DFT results

crystal & symmetry & system & method & remark & result \\
\hline
dissociation step *Co(PF$_{2}$)(PF$_{3}$)$_{2}$ → *Co(PF$_{3}$)$_{2}$ + *PF$_{2}$ on the (110) facet of CoAl terminated by both Al and Co & - & - & RPBE//rev-vdW-DF2 & the program warned about an electronic state; no saddle, as the path falls straight to the products & barrier along the proposed path, relative to the adsorbed reactant 0.22 eV \\
bare W(110) surface & - & reaction [S]* + Mo(NMe2)4 → NMe2* + [S]Mo(NMe2)3* (Mo(NMe2)4 = tetrakis(dimethylamido)molybdenum) at a full inhibitor layer of butanethiol (bound by BuSH → C4H9* + S* + ½ H2; 2.7 per nm²), less one molecule per cell,, 1.48 nm² cell & r2SCAN+rVV10 & not checked against measurements & ΔE$_{rxn}$ (separated reactants → adsorbed products) -1.04 eV; ΔE, separated reactants → separated products 1.99 eV \\
Ti(CH3)Cl3 adsorbed on Si-terminated C49-TiSi2(021) (axes a < c < b) & - & - & r2SCAN+rVV10//rev-vdW-DF2 & the same calculation in rev-vdW-DF2 missed its lab check & adsorption energy, with more negative values meaning stronger binding -0.47 eV; energy of formation from Ti(s), CH$_{4}$(g), HCl(g) and H$_{2}$(g) -3.63 eV \\
bare Mo(110) surface & - & bis(ethylbenzene)molybdenum adsorbed on a full inhibitor layer of butanethiol (bound by BuSH → C4H9S* + ½ H2; 5.9 per nm²), 1.54 nm² cell & rev-vdW-DF2//r2SCAN+rVV10 & not checked against measurements; a structure isn't fully relaxed & non-dissociative adsorption energy (negative if bound) -0.40 eV \\
breakup of the adsorbed Rh(hfac)(CO) complex into surface-bound Rh(CO) and hfac fragments on the rhodium (111) surface & - & hfac: hexafluoroacetylacetonate & rev-vdW-DF2 & this method puts whole depositions too far uphill & Δ$_{r}$E for separately adsorbed species 0.21 eV \\
wet-etch reaction in which aqueous F⁻ breaks the Ge-H bond of a GeH(SiH$_{3}$)$_{2}$-H cluster modeling SiGe & - & 3 further explicit waters, etchant at 1 mol/L, direct path with no adduct & ωB97M-V/SMD//B3LYP-D4 & this method missed its lab check; ωB97M-V's barriers for Ge and SiGe are far above those from measured etch rates & Gibbs free energy barrier at 25 °C (largest rise from the reactants or any preceding minimum) 182.7 kJ mol⁻¹; log10(k$_{Eyring}$/s⁻¹) per bond at 25 °C with 1 mol/L etchant -19.2; log_10 of the second-order transition-state theory rate constant per bond in M⁻¹ s⁻¹ (25 °C, dilute limit) -19.2 \\
Nb(CH$_{3}$O)$_{5}$* + H* -> Nb(CH$_{3}$O)$_{4}$* + CH$_{3}$OH* step on the Si-terminated NbSi$_{2}$(10$\bar{1}$2) slab & - & - & optB88-vdW//rev-vdW-DF2 & the same calculation in rev-vdW-DF2 missed its lab check; the barrier may be far too high, as the path may not begin at the reactant's lowest pose & reaction barrier referenced to the separately adsorbed reactants 1.43 eV \\
N at the Mo(110)/Ti(0001) coincidence interface & - & one solute atom per 1.05 nm², matched at 15:14 surface cells, rotated by 0.4°, Ti strained by 1.4% and -0.6% & r2SCAN & this method missed its lab check; an idealized interface, with no sites tried inside the Ti; the partner has distorted; the host has moments that may be an artifact & ΔW$_{sep}$ per solute atom (Rice-Wang), solute on the Ti fracture surface, negative for embrittlement 0.30 eV; ΔW$_{sep}$ (solute on the Ti fracture surface) 0.05 J m⁻² \\
Me3Al on the unpassivated RuAl(110) surface & - & coverage 1.00 per nm², intact & r2SCAN+rVV10 & this method missed its lab check & binding energy relative to ½ Al2Me6(g) (negative = more stable than the free dimer) -1.59 eV \\
diamond cubic Si & Fd-3m & Sb on Si's site next to interstitial C, charge +2, spin 1/2, about Cs symmetry, nucleus: Si with 4 Si at 2.34 to 2.36 Å, 3.25 Å from the atom with the most spin, mean of 2 alike & HSE06 & the isotropic part lacks core polarization & ²⁹Si HFC A$_{xx}$ (principal value of smallest magnitude) -19.8 MHz; ²⁹Si A-tensor principal component of second-largest magnitude -20.5 MHz; ²⁹Si principal hyperfine coupling constant of largest magnitude -36.7 MHz \\
wurtzite AlN with Mg on 16.7% of the cation sites and Ta on 8.33% of the cation sites & - & (0001) film at -2% biaxial strain, one quasi-random Al36Mg8Ta4N48 cell, single domain & PBEsol & not checked against measurements & e33 piezoelectric coefficient 1.41 C/m²; e31 piezoelectric coefficient -0.70 C/m²; e15 piezoelectric coefficient -0.44 C/m²; clamped-film piezoelectric coefficient e$_{31}$,f -1.21 C/m² \\
SiO$_{2}$/Si(110) stack (structure 2) & - & Si atom (bonded to 3 Si at 2.34 to 2.37 Å; 0.0 Å from the defect's centre; 1.5 Å into the Si from the interface) at a Si dangling bond (backed by three Si, a centre of the Pb family) (charge +1; 1.5 Å into the Si from the interface) in a stack & HSE06 & one small model of the interface & ground-state intrinsic atomic orbital (IAO) charge on the silicon atom 0.13 e \\
Ge(100)-(2×1), with one H on each dimer atom & - & etch step (*Ge)2(*GeH)GeH + NH3(g) → (*Ge)(*GeH)GeH(NH2) + *GeH (NH3 breaking the Ge-Ge back bond), 1.28 nm² cell & r2SCAN+rVV10 & - & interatomic distance between the newly bonded Ge and N atoms in the product 1.85 angstrom; interatomic distance between the newly bonded Ge and H atoms in the product 1.54 angstrom \\
[TeO$_{2}$F$_{2}$(OH)$_{2}$]²⁻ dissolved in water & - & octahedral, singlet & ωB97M-V/SMD//B3LYP-D4 with 12 explicit outer waters & - & total intrinsic atomic orbital (IAO) charge on the outer waters -0.55 e \\
gaseous WF6(NHMe2) & - & name: (dimethylamine)hexafluorotungsten & binary-encounter-Bethe (BEB) theory on Hartree-Fock orbitals with an ωB97M-V threshold & not checked against measurements; Hartree-Fock's electronic state may differ from DFT's & maximum total electron-impact ionization cross section 15.6 Å²; position of the maximum in the electron ionisation cross-section 110 eV \\
amorphous In-Zn oxide (In:Zn = 2:1) & - & O atom (neighbours Zn at 1.93 Å (which has 4 O), In at 2.18 Å (5 O), In at 2.22 Å (5 O), In at 2.44 Å (6 O); 2.55 Å from the defect) at interstitial H (charge -1; as H on metal; nearest metals In at 1.9 Å, In at 2.1 Å, In at 3.6 Å, In at 3.7 Å and In at 3.8 Å) & r2SCAN & such values missed their lab check; a learned potential made the glass; usually not the lowest form at this charge & electric quadrupole coupling constant C_Q of the O-17 nucleus -3.00 MHz; asymmetry η$_{Q}$ of the quadrupole coupling tensor 0.82 \\